Calculations on a substitutional La impurity at the Ta site (La_{Ta}) in 2H-tantalum diselenide (P6₃/mmc) (1 in 8) with BEEF-vdW (remark: doubtful: the cells may differ in a second way, such as a distortion that only some of them made, so their differences needn't come from the stated change) yield a DOS within ~0.4 eV of E_F of 0.557 states/eV per atom. Calculations on Ti2Pd3In (P-3m1) with r2SCAN+rVV10 yield a DOS within ~0.4 eV of E_F of 0.854 states/eV per atom. Calculations on a substitutional Sc impurity at the Y site (Sc_{Y}) in Ca-Y-Pd compound CaY₂Pd (P4/mmm) (1 in 16) with SOGGA yield a DOS within ~0.4 eV of E_F of 1.149 states/eV per atom. Calculations on a neutral C interstitial in TaRhP (P31m) (27-atom cell) with LDA (remark: doubtful: the average over energy may be far from the value at the Fermi level itself, and can even change the other way) yield a DOS within ~0.4 eV of E_F of 0.451 states/eV per atom. With LDA, we obtain for a neutral Mo vacancy defect (Vac_{Mo}) in yttrium molybdenum carbide Y₃MoC₃ (Cmcm) (28-atom cell) a DOS within ~0.4 eV of E_F of 0.396 states/eV per atom. With HSE06, we obtain for the Hf-Zr compound HfZr₂ (P6̄2m) a DOS within ~0.4 eV of E_F of 0.683 states/eV per atom. Calculations on a neutral Si vacancy defect (Vac_{Si}) (site 3 of 3) in C1 Ge2 Si3 (Cm) (36-atom cell) with MVS yield a DOS within ~0.4 eV of E_F of 0.157 states/eV per atom. Calculations on MgScAu2 (Fm-3m) with LDA yield a DOS within ~0.4 eV of E_F of 0.534 states/eV per atom. With r2SCAN+rVV10, we obtain for Ge2SbTeSe2 (Pm) a DOS within ~0.4 eV of E_F of 0.205 states/eV per atom and an E_mix (ref. Ge₂SbSe₃ and Ge₂SbTe₃, both P21/m) of 15.00 meV per atom. Calculations on a neutral S vacancy defect (Vac_{S}) (site 1 of 3) in platinum sesquisulfide (R3̄m) (30-atom cell) with HSE06+D3(BJ) yield a DOS within ~0.4 eV of E_F of 0.210 states/eV per atom. With PBEsol+SOC, we obtain for Fe substituting for Mo in MoNi5 (F-43m) (1 in 4) a DOS within ~0.4 eV of E_F of 1.083 states/eV per atom, a net spin magnetic moment per cell of 5.54 Bohr magnetons, a largest local magnetic moment (spin contribution) of 3.168 Bohr magnetons and a maximum on-site orbital magnetic moment (absolute value) of 0.050 Bohr magnetons. Calculations on a neutral Zr antisite on the Si site (Zr_{Si}) (next to 6 Sc and 3 Zr) in scandium zirconium silicide ScZrSi (P6̄2m) (27-atom cell) with r2SCAN yield a DOS within ~0.4 eV of E_F of 0.882 states/eV per atom. With LDA, we obtain for the niobium vanadium molybdenum silicide Nb₃V₃Mo₆Si₄ (P1) a DOS within ~0.4 eV of E_F of 0.507 states/eV per atom. With HSE06, we obtain for Sb substituting for Ga in Ti2GaC MAX phase (P63/mmc) (1 in 8) a DOS within ~0.4 eV of E_F of 0.247 states/eV per atom. With SCAN+rVV10, we obtain for a neutral Ta-on-W antisite (site 2 of 2) in Ti2TaW3N6 (Pmm2) (24-atom cell) a DOS within ~0.4 eV of E_F of 0.116 states/eV per atom. With PBEsol, we obtain for the Mg-Zn compound Mg₄Zn₃ (P6/mmm) a DOS within ~0.4 eV of E_F of 0.320 states/eV per atom. Calculations on a substitutional Ag impurity at the Au site (Ag_{Au}) (8-fold site) in Mg-Au compound MgAu₆ (P4/mmm) (1 in 24) with r2SCAN yield a DOS within ~0.4 eV of E_F of 0.265 states/eV per atom. With AM05, we obtain for Bi substituting for Si (site 1 of 3) in Co6HfZr2Si6 (I4/mmm) (16.7% Bi) a DOS within ~0.4 eV of E_F of 0.705 states/eV per atom. Calculations on neutral O at an interstitial site (Oᵢ) in Ni-Zn-Al compound Ni₆ZnAl₈ (R3̄) (60-atom cell) with r2SCAN (remark: doubtful) yield a DOS within ~0.4 eV of E_F of 0.316 states/eV per atom. With r2SCAN+D3(BJ), we obtain for a substitutional Ge impurity at the Al site (Ge_{Al}) (8-fold site) in Ti-Ir-Rh-Al compound TiIr₂RhAl₄ (R3̄m) (1 in 16) (remark: not the ground state) a DOS within ~0.4 eV of E_F of 0.448 states/eV per atom, a spin polarization around the Fermi energy of 19.31 %, a net spin magnetic moment per cell of 3.475 Bohr magnetons and a largest local magnetic moment (spin contribution) of 0.754 Bohr magnetons. Calculations on neutral O at an interstitial site (Oᵢ) in Ag-Cu-In compound Ag₁₂CuIn₃ (P4/mmm) (32-atom cell) with r2SCAN yield a DOS within ~0.4 eV of E_F of 0.288 states/eV per atom. With PBEsol, we obtain for a substitutional Pt impurity at the Ir site (Pt_{Ir}) in double perovskite Ba₂LuIrO₆ (1 in 4) a DOS within ~0.4 eV of E_F of 0.339 states/eV per atom, a spin polarization around the Fermi energy of -37.55 %, a net spin magnetic moment per cell of 6.991 Bohr magnetons and a largest local magnetic moment (spin contribution) of 0.985 Bohr magnetons. With HSE06, we obtain for a neutral Zn vacancy defect (Vac_{Zn}) in calcium platinum zinc silicide CaPt₂ZnSi (P4/nmm) (30-atom cell) a DOS within ~0.4 eV of E_F of 0.371 states/eV per atom. With r2SCAN+SOC, we obtain for a substitutional Ga impurity at the Zn site (Ga_{Zn}) in As3 Ge1 In1 Zn1 (Cm) (1 in 6) a DOS within ~0.4 eV of E_F of 0.078 states/eV per atom.